First-principles data

HSE06 hybrid DFT gives FeRuSc$_2$ [P4/mmm] a calculated bandgap energy of 0.00 eV. PET-MAD-S 1.6 (machine-learned potential) predicts that VNa$_2$KO$_4$ [I-42m] has a bulk modulus K of 46 GPa. DFT (PBEsol) gives Mn$_2$CaSb$_2$ [P2$_1$/m] a magnetic moment of 0.95 μ_B/atom. r2SCAN meta-GGA predicts that Pd$_2$NiTi [P4/mmm] (under 3 GPa pressure) has a calculated bandgap energy of 0.00 eV. HSE06 hybrid DFT gives CrB-type YGe (remark: doubtful: it includes the strain energy of another functional's geometry) a ΔH$_f$ of -1.00 eV per atom. DFT (PBEsol) predicts that VMgO$_2$ [C2/m] has an elastic-constant Debye temperature T$_D$ of 749.7 K. MS2 predicts that AlWCo$_2$ [P4/mmm] (remark: doubtful: it includes the strain energy of another functional's geometry) has a ΔH$_f$ of -0.31 eV per atom. evGW0@PBEsol predicts that SnZn$_2$Se$_3$S [Cm] has a calculated bandgap energy of 2.34 eV.